* rhombohedral arsenic, n-type conduction: r2SCAN with spin–orbit coupling (remark: The undoped crystal's own electrons and holes change the coefficient by 10 μV/K or more up to 10²⁰ per cm³ at 300 K, up to 10²¹ at 600 K and up to 10²¹ at 900 K, and the second set's often at heavier doping and lower temperature too. Those values, of which some even have their sign reversed, hang on the overlap, and on giving electrons and holes the same relaxation time. r2SCAN can close a real gap. HSE06 gives these bands no gap) 600 K Seebeck coefficient when doped to 1e+18 carriers per cubic centimeter 18 uV/K, 600 K Seebeck coefficient when doped to 1e+19 carriers per cubic centimeter 18 uV/K, 600 K Seebeck coefficient when doped to 1e+20 carriers per cubic centimeter 17 uV/K, 600 K Seebeck coefficient when doped to 1e+21 carriers per cubic centimeter -42 uV/K
* cesium tetrafluoroborate (No. 62), hole carriers: r2SCAN with spin–orbit coupling (remark: The holes are so heavy that they may hop rather than move in bands, which the calculation assumes) 600 K Seebeck coefficient when doped to 1e+18 carriers per cubic centimeter 892 uV/K, 600 K Seebeck coefficient when doped to 1e+19 carriers per cubic centimeter 693 uV/K, 600 K Seebeck coefficient when doped to 1e+20 carriers per cubic centimeter 495 uV/K, 600 K Seebeck coefficient when doped to 1e+21 carriers per cubic centimeter 296 uV/K
* KCaBe₂(BO₃)₂F (No. 163): r2SCAN meta-GGA rms atomic displacement of potassium per Cartesian direction at 298 K 0.102 angstrom, rms atomic displacement of calcium per Cartesian direction at 298 K 0.084 angstrom, rms atomic displacement of beryllium per Cartesian direction at 298 K 0.080 angstrom, rms atomic displacement of boron per Cartesian direction at 298 K 0.073 angstrom, rms atomic displacement of oxygen per Cartesian direction at 298 K 0.088 angstrom, rms atomic displacement of fluorine per Cartesian direction at 298 K 0.106 angstrom
* Co₂FeSnO₆ (No. 146): r2SCAN+U r.m.s. amplitude of thermal vibration of Co along the c-axis at T = 298 K 0.066 angstrom, Co RMS displacement ⊥ c at 298 K 0.057 angstrom, r.m.s. amplitude of thermal vibration of Fe along the c-axis at T = 298 K 0.065 angstrom, Fe RMS displacement ⊥ c at 298 K 0.060 angstrom, r.m.s. amplitude of thermal vibration of Sn along the c-axis at T = 298 K 0.056 angstrom, Sn RMS displacement ⊥ c at 298 K 0.055 angstrom
* Nd₄O₄Se₃ (No. 38), hole carriers: r2SCAN with spin–orbit coupling 900 K Seebeck coefficient when doped to 1e+18 carriers per cubic centimeter 750 uV/K, 900 K Seebeck coefficient when doped to 1e+19 carriers per cubic centimeter 551 uV/K, 900 K Seebeck coefficient when doped to 1e+20 carriers per cubic centimeter 353 uV/K, 900 K Seebeck coefficient when doped to 1e+21 carriers per cubic centimeter 152 uV/K
* Ba₃P₆O₆N₈ (No. 147), n-type conduction: r2SCAN with spin–orbit coupling 900 K Seebeck coefficient when doped to 1e+18 carriers per cubic centimeter -746 uV/K, 900 K Seebeck coefficient when doped to 1e+19 carriers per cubic centimeter -548 uV/K, 900 K Seebeck coefficient when doped to 1e+20 carriers per cubic centimeter -350 uV/K, 900 K Seebeck coefficient when doped to 1e+21 carriers per cubic centimeter -154 uV/K
* Li₃IrH₆ (No. 62), n-type conduction: HSE06 with spin–orbit coupling 300 K Seebeck coefficient when doped to 1e+18 carriers per cubic centimeter -476 uV/K, 300 K Seebeck coefficient when doped to 1e+19 carriers per cubic centimeter -280 uV/K, 300 K Seebeck coefficient when doped to 1e+20 carriers per cubic centimeter -108 uV/K, 300 K Seebeck coefficient when doped to 1e+21 carriers per cubic centimeter -27 uV/K
* anti-ReO3 copper nitride: r2SCAN meta-GGA VBM shift per unit temperature at 300 K excluding lattice expansion -0.19 meV/K, VBM ZPR (fixed lattice) -11 meV, fixed-lattice ΔE_VBM(300 K) -57 meV
* AuBe5-type ZrCu₅: r2SCAN meta-GGA maximum phonon frequency 355 1/cm, phonon band centre 164 1/cm, Debye characteristic temperature from the first moment of the phonon spectrum 315 K, maximum phonon gap 9 1/cm, zero-point energy 30.5 meV per atom, specific isochoric heat capacity cv at T = 298 K 0.345 kJ/(kg K)
* Mg₂HgZnSe₄ (No. 121), T = 300 K: r2SCAN+rVV10 lattice component of thermal conductivity (κl) 2.3 W m⁻¹ K⁻¹, kL (no isotope scattering) 2.3 W m⁻¹ K⁻¹, lattice thermal conductivity at a crystallite size of 100 nm 1.4 W m⁻¹ K⁻¹, lattice thermal diffusivity αL 1.5 mm²/s, constant-volume heat capacity 1.51 MJ/(m³ K), mode-heat-capacity-weighted average anharmonic linewidth as a percentage of frequency 2.1
* ordered Mg₀.₂₅Zn₀.₇₅F₂ (No. 8), n-type conduction: HSE06 with spin–orbit coupling 600 K Seebeck coefficient when doped to 1e+18 carriers per cubic centimeter -500 uV/K, 600 K Seebeck coefficient when doped to 1e+19 carriers per cubic centimeter -304 uV/K, 600 K Seebeck coefficient when doped to 1e+20 carriers per cubic centimeter -128 uV/K
* KBiO2 (C2/c): HSE06 hybrid DFT high-frequency dielectric constant ε∞ 3.77, real part of the refractive index 1.94, n_max − n_min 0.291, below-bandgap Fresnel reflectance 0.102, electronic polarizability 8.76 Å³ per formula unit
* Ca6Si2NF (Fm-3m): HSE06 with spin–orbit coupling relaxation-time-normalized electrical conductivity of the undoped crystal at 300 K 6e-06 ×10¹⁸ per Ω m s, relaxation-time-normalized electrical conductivity of the undoped crystal at 600 K 0.011 ×10¹⁸ per Ω m s, relaxation-time-normalized electrical conductivity of the undoped crystal at 900 K 0.17 ×10¹⁸ per Ω m s
* Nd₂NiO₄ (No. 138): r2SCAN+U rms atomic displacement of neodymium per Cartesian direction at 298 K 0.072 angstrom, rms atomic displacement of nickel per Cartesian direction at 298 K 0.069 angstrom, rms atomic displacement of oxygen per Cartesian direction at 298 K 0.090 angstrom
* chalcopyrite copper aluminum diselenide (No. 122), hole carriers: HSE06 with spin–orbit coupling peak relaxation-time-normalized power factor at 300 K 12 ×10¹⁰ W/(m K² s), peak relaxation-time-normalized power factor at 600 K 39 ×10¹⁰ W/(m K² s), peak relaxation-time-normalized power factor at 900 K 63 ×10¹⁰ W/(m K² s)
* NiV₂O₆·4H₂O (No. 15): HSE06 hybrid DFT high-frequency dielectric constant ε∞ 3.15, real part of the refractive index 1.77, n_max − n_min 0.110, below-bandgap Fresnel reflectance 0.078, electronic polarizability 20.4 Å³ per formula unit